ordered Cu2CoSi0.5Ge0.5O5 (space group Cm) / PBEsol (remark: doubtful) / mixing energy relative to Cu2CoSiO5 and Cu2CoGeO5 in the C2/m structure: 0.855 meV per atom